Computed values

low-density amorphous structure of InGaZnO<sub>4</sub> at 4.75 grams per cubic centimetre, O atom (bonded to 1 In, 1 Ga and 1 Zn; to 2 In, 1 Ga and 1 Zn without the defect; 2.85 Å from the defect) at an O vacancy (charge +2; the missing O was bonded to 1 In, 1 Ga and 2 Zn; nearest metals Zn at 2.0 Å, Ga at 2.1 Å, Zn at 2.1 Å, In at 2.9 Å and Zn at 3.1 Å) | HSE06 on r2SCAN geometries (remark: such values missed their lab check; a learned potential made the glass) | C_Q(¹⁷O): 5.01 MHz